{"compound": "orthorhombic PtNi2Al3", "space_group": "Cmmm, #65", "system": "(010)-oriented surface, 6.2 Å slab", "method": "DFT (PBE)", "density of states within about 0.2 eV of the Fermi level [states/eV per atom]": 0.436}
{"compound": "monoclinic PtNiGe2", "space_group": "P21/m, #11", "system": "(010)-oriented surface, 5.4 Å slab", "method": "DFT (PBE)", "density of states within about 0.2 eV of the Fermi level [states/eV per atom]": 0.544}
{"compound": "rhombohedral Nb2CN", "space_group": "R-3m, #166", "system": "(11-20)-oriented surface, 7.8 Å slab", "method": "DFT (PBEsol)", "density of states within about 0.2 eV of the Fermi level [states/eV per atom]": 0.394}
{"compound": "cubic KIn3", "space_group": "Fm-3m, #225", "method": "DFT (PBEsol)", "remark": "doubtful", "density of states within about 0.2 eV of the Fermi level [states/eV per atom]": 0.204, "mean Fermi velocity [10⁵ m/s]": 7.105}
{"compound": "tetragonal MnFeNi", "space_group": "I4mm, #107", "system": "(110)-oriented surface, 6.9 Å slab", "method": "r²SCAN+rVV10", "density of states within about 0.2 eV of the Fermi level [states/eV per atom]": 0.744, "spin polarisation near the Fermi level [%]": -44.13, "largest spin moment on one atom [μB]": 3.928}
{"compound": "Pd", "space_group": "Fm-3m", "system": "(001) surface, 5.9 Å film", "method": "r2SCAN meta-GGA", "density of states within about 0.2 eV of the Fermi level [states/eV per atom]": 2.098}
{"compound": "ZrSe3", "space_group": "P21/m", "method": "DFT (PBE)", "density of states within about 0.2 eV of the Fermi level [states/eV per atom]": 0.105}
{"compound": "orthorhombic PdNiGeSi", "space_group": "Pmc21, #26", "system": "(010)-oriented surface, 11.8 Å slab", "method": "DFT-LDA", "density of states within about 0.2 eV of the Fermi level [states/eV per atom]": 0.419}